Calculated properties

Within r2SCAN meta-GGA, ScMo2Al intermetallic (P4mm) is found to have a bulk modulus B of 141 GPa.
GdNi9In2 intermetallic (P4/mbm) was studied in r2SCAN meta-GGA, where its bulk modulus B equals 155 GPa.
NiPt4Al (Cmmm) was studied in r2SCAN meta-GGA, where its bulk modulus B equals 239 GPa.
Within r²SCAN+rVV10, Y2Sb2O (C2/m) is found to have a bulk modulus B of 63 GPa.